Calculations on Mg2Al3GaTe8 (space group C2) with DFT (LDA) yield an electron band mass of 0.44 m0.
With DFT-PBEsol, we obtain for Ca₅Bi₂O₂ (space group No. 123) an electron band mass of 0.17 m0.
Calculations on ordered Cd₀.₂₅Hg₀.₂₅Mg₀.₅S₀.₂₅Se₀.₇₅ (space group No. 8) with DFT-r2SCAN yield an electron band mass of 0.14 m0.
Calculations on a two-dimensional structure of MgSn₃O₄ (space group No. 12) (2 layers) with rVV10 yield an electron band mass of 1.45 m0.
Calculations on a two-dimensional structure of LiTlCl₄ (space group No. 12) (1 layer) with rVV10 yield an electron band mass of 0.57 m0.
Calculations on AsSeCl (space group No. 156) with HSE06+D3(BJ) yield an electron band mass of 0.28 m0.
With DFT-PBEsol, we obtain for K₂Na₂HgAs₂ (space group No. 166) an electron band mass of 0.23 m0.
With r²SCAN+D3(BJ), we obtain for YBiO4 (space group C2/c) an electron band mass of 0.36 m0.
Calculations on RbK2SnSb3 (space group Cm) with HISS+SOC (remark: doubtful: the gap is so narrow that the bands may be inverted) yield an electron band mass of 0.16 m0.
With DFT-PBEsol, we obtain for BaGeP₂ (space group No. 122) an electron band mass of 0.34 m0.
With DFT-PBEsol, we obtain for Fe2Si3Ge5As3P5 (space group P1) an electron band mass of 0.33 m0.
With SG4, we obtain for LiH₃S₂ (space group No. 12) an electron band mass of 0.53 m0.
Calculations on ordered Mg₀.₂₅Hg₀.₂₅Zn₀.₅Te (space group No. 156) with DFT-PBEsol yield an electron band mass of 0.06 m0.
Calculations on RuTlF6 (space group R-3m) with DFT-r2SCAN yield an electron band mass of 2.37 m0.
With DFT-r2SCAN, we obtain for AgAu₃Hg₄Se₄ (space group No. 2) (remark: doubtful: it relaxed to a cell whose proportions differ from the given one's by over 8%) an electron band mass of 0.26 m0.
With DFT-r2SCAN, we obtain for Ca₂CdPSb (space group No. 36) (remark: doubtful) an electron band mass of 0.21 m0.
Calculations on ordered Ba₀.₅Sr₀.₅ZrO₃ (space group No. 44) with WC yield an electron band mass of 0.64 m0.
Calculations on a sheet of LuOBr (space group R-3m) (2 layers) with MS0 yield an electron band mass of 0.89 m0.
Calculations on TiSiC₂ (space group No. 26) with OFR2 yield an electron band mass of 1.01 m0.
Calculations on ordered CaPb₂Te₀.₅Se₁.₅S (space group No. 25) with r²SCAN-L yield an electron band mass of 0.24 m0.
With r²SCAN+rVV10, we obtain for SrTe3 (space group P-421m) an electron band mass of 0.32 m0.
Calculations on SrZn₂F₆ (space group No. 162) with DFT-PBEsol yield an electron band mass of 0.53 m0.
Calculations on LaY2ScO6 (space group Cm) with r²SCAN+D3(BJ) yield an electron band mass of 2.05 m0.
With PBEsol+D3(BJ), we obtain for germanium(IV) sulfide (space group No. 14) an electron band mass of 0.72 m0.